Computed values

Q: What does rev-vdW-DF2 give for H2O_ads → OH_ads + H_ads on silicon-terminated tetragonal WSi2(112)?
A: The O-H bond length in the transition state (breaking bond) is 1.27 angstrom, the imaginary frequency of the transition state (magnitude, rigid slab) is 1232 cm⁻¹, the Q_ads^TS (Bader, net) is -0.45 e and the ΔZPE‡ (forward) is -0.16 eV.

Q: What does rev-vdW-DF2 give for HCOOH(a) → HCOO(a) + H(a) on the Ru(10-15) facet?
A: The O-H bond length in the transition state (breaking bond) is 1.39 angstrom, the imaginary frequency of the transition state (magnitude, rigid slab) is 1088 cm⁻¹, the Q_ads^TS (Bader, net) is -0.40 e and the ΔZPE‡ (forward) is -0.21 eV.